HSE06 hybrid DFT predicts that a Si vacancy near the interface of SiO2 on 4H-SiC(1-100) (2.1 Å into the 4H-SiC from interface 2, at a site bonded to 4 C) (remark: one site in one model; a metastable level; this method missed its lab check) has a vertical transition level for charge -1 to -2 above the VBM of 4H-SiC of 3.03 eV, an E(q = -2, geometry of q = -1) − E(q = -2, relaxed geometry) of 0.38 eV, a vertical transition level for charge -2 to -1 above the VBM of 4H-SiC of 2.27 eV, an E(q = -1, geometry of q = -2) − E(q = -1, relaxed geometry) of 0.39 eV and a ΔQ (-1/-2) of 1.0 amu^½ Å.